Calculated properties

crystal & space group & functional & result \\
\hline
Sr$_{3}$Se$_{2}$Te & P$\bar{3}$m1 & PBEsol & elastic constant C13 29.12 GPa; elastic constant C33 66.82 GPa; elastic constant C44 34.89 GPa; Poisson's ratio (Hill average) 0.239; longitudinal speed of sound in a polycrystal 4.015 km/s; transverse speed of sound in a polycrystal 2.352 km/s \\
NbNi$_{2}$Al & P4/mmm & PBEsol & elastic constant C13 160.2 GPa; elastic constant C33 267.1 GPa; elastic constant C44 133.3 GPa; Drude plasma energy (mean over directions) 6.140 eV; Drude plasma energy (in the basal plane) 6.667 eV; resistivity times mean free path, ρλ (mean over directions) 7.361 10⁻¹⁶ Ω m² \\